We ran LAK on r2SCAN geometries on an O atom (bonded to 1 In, 1 Ga and 2 Zn; 3.96 Å from the defect) at interstitial H (charge -1; as H on metal; nearest metals Zn at 1.7 Å, In at 2.0 Å, Ga at 2.4 Å, Zn at 3.0 Å and Ga at 3.1 Å) in amorphous InGaZnO4 (cooled at 3 K/ps) (remark: such values missed their lab check; a learned potential made the glass; usually not the lowest form at this charge) and found that its C_Q(¹⁷O) is 3.27 MHz.